With DFT (r2SCAN), we obtain for Ir3RhS6Sn6 [R-3, No. 148] an enthalpy of formation of -0.58 eV atom⁻¹. Calculations on CuPt-ordered GaAlAs2 [R3m] with DFT (r2SCAN) yield a D_calc of 4.49 g/cm3, a decomposition energy (negative if stable) of 3 meV/atom and an E_coh per atom of 3.57 eV atom⁻¹. With r²SCAN+rVV10, we obtain for the (11-20) surface of Zr5CuSb3 [P63/mcm] a surface energy σ of 1.73 J m⁻². With DFT (r2SCAN), we obtain for F36RuY11 [P1, No. 1] a mean atomic volume of 11.4 Å³/atom. With RPBE, we obtain for the (210) facet of zirconium monogermanide (ZrGe) [Pnma, No. 62] (slab: large) a DFT (RPBE) adsorption energy for O* of -0.76 eV. With hybrid DFT (HSE06), we obtain for BaAgSF [P4/nmm] a calculated smallest direct gap of 2.59 eV. With r²SCAN0, we obtain for Ba16Zr7MoO32 [P4/mmm] an enthalpy of formation of -3.33 eV atom⁻¹. With DFT (r2SCAN), we obtain for Au3Ho [Pmmn, No. 59] a D_calc of 16.10 g/cm3, a decomposition energy (negative if stable) of -23 meV/atom and a density of states at the Fermi level of 0.32 per eV per atom. With r²SCAN+rVV10, we obtain for the (110) facet of AgCuIn2Te4 [I-4, No. 82] a surface energy σ of 0.43 J m⁻². Calculations on the (010) facet of Fe5Ni3 [Cmmm, No. 65] with RPBE yield a surface energy σ of 2.04 J m⁻². Calculations on AsSbSnZn [Cc, No. 9] with r²SCANh yield a calculated bandgap of 0.58 eV. With DFT (r2SCAN), we obtain for the (100) surface of γ-Ge3N4 [Fd-3m] a surface energy σ of 1.92 J m⁻². Calculations on ordered SnSe0.25S0.75 [Pm, No. 6] with r²SCAN+rVV10 yield a net magnetic moment μ of 0.00 μ_B/atom. Calculations on BaSrZr2O6 [Cmmm] with DFT (r2SCAN) yield a D_calc of 5.77 g/cm3, a decomposition energy (negative if stable) of 22 meV/atom and an E_coh per atom of 6.78 eV atom⁻¹. Calculations on LuNaTe2 [R-3m, No. 166] with r²SCAN+rVV10 yield an enthalpy of formation of -1.49 eV atom⁻¹. With hybrid DFT (HSE06), we obtain for C2S (Ca2SiO4) [Imma, No. 74] a calculated smallest direct gap of 5.64 eV. Calculations on O9Pr3Re2 [P-1, No. 2] with DFT (r2SCAN) (remark: 4f moments left out) yield a net magnetic moment μ of 0.00 μ_B/atom. With r²SCAN+rVV10, we obtain for the (001) facet of wurtzite-derived Mg2N3Sb (remark: may be polar) a surface energy σ of 1.84 J m⁻². Calculations on In4SiO8 [C2/m] with DFT (r2SCAN) yield a modulus of rigidity (G) of 36 GPa and a Young's modulus of 93 GPa. With DFT (r2SCAN), we obtain for the (010) surface of Zr4N [Cmce] (remark: on (010), next to Zr) an E_ads(dissociated H2, adjacent fragments, r2SCAN) of -2.14 eV. Calculations on the (001) facet of Bi4NaTl [Cmcm, No. 63] with r²SCAN+rVV10 yield a surface energy σ of 0.36 J m⁻². With r²SCAN+rVV10, we obtain for the (011) facet of AsN9 [P21/c, No. 14] a surface energy σ of 0.14 J m⁻². With r²SCAN+rVV10, we obtain for HgTe3Zn2 [Cc, No. 9] a D_calc of 6.55 g/cm3, a decomposition energy (negative if stable) of 4 meV/atom and an E_coh per atom of 2.32 eV atom⁻¹. Calculations on the (201) facet of HfSeSn [P4/nmm, No. 129] with DFT (r2SCAN) yield a work function of 4.59 eV. Calculations on Rb2Ca6Si4O15 [P2/c] with hybrid DFT (HSE06) yield a calculated bandgap of 6.65 eV. Calculations on CuSn2Zr [P4/nmm, No. 129] with DFT (r2SCAN) yield a lowest E_f (antisite pair) of 1.27 eV. With DFT (r2SCAN), we obtain for Rh4Pt5 [I4/mmm] an incompressibility of 244 GPa. Calculations on ordered Mg0.25Cd0.5Zn0.25Te [I-4, No. 82] with rev-vdW-DF2 yield a net magnetic moment μ of 0.00 μ_B/atom. With r²SCAN+rVV10, we obtain for the (001) surface of Cu2MgSiTe3S [Cm] (another cut) (remark: may be polar) a surface energy σ of 0.78 J m⁻². With r²SCAN+rVV10, we obtain for Li3PaS4 [P2/c, No. 13] a calculated bandgap of 1.99 eV. Calculations on Cl6Sr2V [P321, No. 150] with DFT (r2SCAN) yield an incompressibility of 29 GPa. With DFT (r2SCAN), we obtain for VFe6Ge [P4/mmm] a crystal elongation from the Wulff construction of 1, a flatness of the equilibrium crystal shape of 1.07, an average surface energy γ_avg of the Wulff particle of 2.21 J m⁻², a 5 nm particle formation energy of 0.138 eV atom⁻¹ and a degree of sphericity of the equilibrium crystal habit of 0.97.